Crystal; Symmetry; System; Theory; Remark; Result
trigonal MgMn2O8; P-3m1; -; PET-OMat-S+D3(BJ) (machine-learned potential); without LO-TO splitting; highest Γ-point phonon frequency 1013 cm^-1
orthorhombic Li3NpS4; Fmmm; -; PBEsol+SOC; -; magnetization M 0.22 μB per atom
triclinic PdTe2Br6; P-1; -; rVV10; -; calculated smallest direct gap 1.294 eV
rhombohedral WRu4NiAl2; R-3m; +2.4% (10-10) biaxial strain, out-of-plane dimension fixed; HSEsol; -; electronic density of states near the Fermi level (within about 0.2 eV) 0.477 states/eV per atom